Crystal & Symmetry & Case & Theory & Remark & Result \\
\hline
LaScP & I4/mmm & (1 0 0) surface, 4.2-Å-thick slab & r2SCAN & - & average nearest-neighbor distance 2.758 Å; vertical distance between the film's topmost and bottommost nuclei 3.159 Å; minimum nearest-neighbour distance 2.634 Å \\
AgBO2 & C2/c & (001) surface, 5.7 Å film & r2SCAN+rVV10 & doubtful: it includes the strain energy of another functional's geometry & E$_{surf}$ 0.82 J/m² \\
VW$_{3}$Se$_{8}$ & Pmm2 & neutral W monovacancy (site 3 of 3), supercell size: 24 atoms, reference: pure elements & r2SCAN+D3(BJ) & doubtful: the cells may be in different spin or electronic states, so their differences needn't come from the stated change & defect formation enthalpy ΔH$_{f}$ 4.92 eV \\
Mg$_{6}$IrZn & I4/mmm & Sn substitutional on Zn, substitution level 1/9 & r2SCAN+rVV10+SOC & - & mean density of states in a window of roughly ±0.4 eV centred on E$_{F}$ 0.301 states/eV per atom \\
K$_{3}$Ta$_{2}$PbO$_{9}$ & P$\bar{3}$m1 & neutral Pb antisite on the Ta site, 30 atoms/cell & TM & - & mean density of states in a window of roughly ±0.4 eV centred on E$_{F}$ 0.595 states/eV per atom \\
Pt$_{3}$B & P6$_{3}$22 & O substitutional on B, substitution level 1/6 & r2SCAN & - & mean density of states in a window of roughly ±0.4 eV centred on E$_{F}$ 0.549 states/eV per atom \\
TaNbPd$_{10}$Ag$_{4}$ & Cmmm & - & MACE-MPA-0 (machine-learned potential) & - & G$_{VRH}$ 56.52 GPa; E$_{Hill}$ 149.7 GPa; highest Gamma-point phonon wavenumber of the calculated cell 203.2 cm⁻¹; energy relative to the composition-weighted average of NbPd$_{5}$Ag$_{2}$ and TaPd$_{5}$Ag$_{2}$ in their I4/mmm forms 0.429 meV/atom; Poisson's ratio (Voigt–Reuss–Hill average) 0.324; longitudinal sound velocity v$_{l}$ (polycrystalline) 4.370 km/s \\
HgZn$_{2}$O$_{3}$ & Fdd2 & (0 1 0) surface, 5.1-Å-thick slab & optB88-vdW & - & computed direct gap E$_{g}$,dir 1.943 eV \\
Pd$_{9}$CuBi$_{2}$ & P4/mmm & Ni substitutional on Pd (site 4 of 4), substitution level 1/18 & HSE06 & - & mean density of states in a window of roughly ±0.4 eV centred on E$_{F}$ 0.342 states/eV per atom; spin polarization around the Fermi energy -2.35 %; total spin magnetic moment of the cell 1.081 μB; largest single-site spin moment (m$_{max}$) 0.968 μB \\
Au$_{8}$Ag$_{3}$In$_{2}$ & Cmmm & - & PBEsol & - & formation energy -0.04 eV per atom \\
Sc$_{2}$PdAu & P4/mmm & (1 1 0) surface, 7.0-Å-thick slab & r2SCAN & - & E$_{surf}$ 1.24 J/m² \\
NaAg3TiTe4 & P-43m & Mn substituting for Ag, 1 in 12 & PBEsol & - & total spin magnetic moment of the cell 4 μB; largest single-site spin moment (m$_{max}$) 3.768 μB \\
CaNi$_{8}$ & I4/mmm & neutral interstitial O, 27 atoms/cell & r2SCAN & - & mean density of states in a window of roughly ±0.4 eV centred on E$_{F}$ 1.108 states/eV per atom; spin polarization around the Fermi energy -73.70 %; total spin magnetic moment of the cell 14.92 μB; largest single-site spin moment (m$_{max}$) 0.788 μB \\
La2PdO2 & I4/mmm & - & LDA & - & harmonic average of the effective mass of holes over crystal directions 0.211 m_e \\
RhPd & P$\bar{3}$m1 & (10$\bar{1}$0) surface, 9.4-Å-thick slab & PET-OMat-S (machine-learned potential) & - & E$_{surf}$ 1.59 J/m² \\
CaNi$_{4}$O$_{8}$ & R$\bar{3}$m & F substitutional on O (site 1 of 2), substitution level 1/16 & r2SCAN+rVV10 & - & total spin magnetic moment of the cell 5 μB; largest single-site spin moment (m$_{max}$) 1.673 μB \\